First-principles data

CdHgPo2 in R3m, no. 160 by r2SCAN+rVV10 → interband part of Im ε(ω) at a photon energy of 3 eV 7.2, interband part of Im ε(ω) at a photon energy of 5 eV 6.5
PuIr3B2 in P6/mmm by r²SCAN → interband part of Im ε(ω) at a photon energy of 0.5 eV 29, interband part of Im ε(ω) at a photon energy of 0.75 eV 18, interband part of Im ε(ω) at a photon energy of 1 eV 18, interband part of Im ε(ω) at a photon energy of 1.25 eV 22, interband part of Im ε(ω) at a photon energy of 1.5 eV 27, interband part of Im ε(ω) at a photon energy of 2 eV 18
TiNbNi2Si4 in P4mm by r²SCAN → interband part of Im ε(ω) at a photon energy of 0.5 eV 62, interband part of Im ε(ω) at a photon energy of 0.75 eV 45, interband part of Im ε(ω) at a photon energy of 1 eV 30, interband part of Im ε(ω) at a photon energy of 1.25 eV 22, interband part of Im ε(ω) at a photon energy of 1.5 eV 19, interband part of Im ε(ω) at a photon energy of 2 eV 20
Pt6RuZn in P4/mmm, no. 123 by r²SCAN → interband part of Im ε(ω) at a photon energy of 0.5 eV 80, interband part of Im ε(ω) at a photon energy of 0.75 eV 62, interband part of Im ε(ω) at a photon energy of 1 eV 60, interband part of Im ε(ω) at a photon energy of 1.25 eV 46, interband part of Im ε(ω) at a photon energy of 1.5 eV 41, interband part of Im ε(ω) at a photon energy of 2 eV 35
Ir5Nb4Zr in P4/mmm, no. 123 by r²SCAN → interband part of Im ε(ω) at a photon energy of 0.5 eV 55, interband part of Im ε(ω) at a photon energy of 0.75 eV 27, interband part of Im ε(ω) at a photon energy of 1 eV 10, interband part of Im ε(ω) at a photon energy of 1.25 eV 6.9, interband part of Im ε(ω) at a photon energy of 1.5 eV 7.8, interband part of Im ε(ω) at a photon energy of 2 eV 24
Bi2Ca3O in Cmcm, no. 63 by r2SCAN+rVV10 → interband part of Im ε(ω) at a photon energy of 0.5 eV 1.8, interband part of Im ε(ω) at a photon energy of 0.75 eV 0.61, interband part of Im ε(ω) at a photon energy of 1 eV 0.46, interband part of Im ε(ω) at a photon energy of 1.25 eV 0.35, interband part of Im ε(ω) at a photon energy of 1.5 eV 0.47, interband part of Im ε(ω) at a photon energy of 2 eV 0.65
AlCu8 in I4/mmm, no. 139 by r²SCAN → interband part of Im ε(ω) at a photon energy of 3 eV 6.1, interband part of Im ε(ω) at a photon energy of 5 eV 6.4
Ir3Sn2Ge2 in C2/m by r²SCAN → interband part of Im ε(ω) at a photon energy of 3 eV 13, interband part of Im ε(ω) at a photon energy of 5 eV 11
RhZn3 in Pmmn, no. 59 by r²SCAN → interband part of Im ε(ω) at a photon energy of 3 eV 9.7, interband part of Im ε(ω) at a photon energy of 5 eV 7.6
GeMgNi in Pnma, no. 62 by r²SCAN → interband part of Im ε(ω) at a photon energy of 3 eV 9.9, interband part of Im ε(ω) at a photon energy of 5 eV 7.0
GaIr3W2 in P4/mmm, no. 123 by r²SCAN → interband part of Im ε(ω) at a photon energy of 3 eV 22, interband part of Im ε(ω) at a photon energy of 5 eV 14
InNbTi2 in Cmcm, no. 63 by r²SCAN → interband part of Im ε(ω) at a photon energy of 3 eV 18, interband part of Im ε(ω) at a photon energy of 5 eV 7.5